Calculated properties

At the r2SCAN level, HfMoMn in Imma shows a Fermi-level density of states g(E$_{F}$) in the presence of SOC of 0.63 per eV per atom.
At the r2SCAN level, La$_{2}$Ni$_{6}$Al in P$\bar{3}$m1 shows an average QTAIM charge of La of 1.27 e, an average QTAIM charge of Ni of -0.65 e and an average QTAIM charge of Al of 1.38 e.